Computed values

With r²SCAN, we obtain for an interstitial He atom in Bi3GaMo2O12 in P-4 a binding energy of a single interstitial He atom of -0.37 eV, a relaxation volume of one He interstitial of 6.8 Å3 and a net spin moment change of the simulation cell after inserting one helium atom of 0.00 μ_B.
With r²SCAN, we obtain for an interstitial He atom in fluorite europium difluoride a binding energy of a single interstitial He atom of -0.25 eV, a relaxation volume of one He interstitial of 2.1 Å3 and a net spin moment change of the simulation cell after inserting one helium atom of 0.00 μ_B.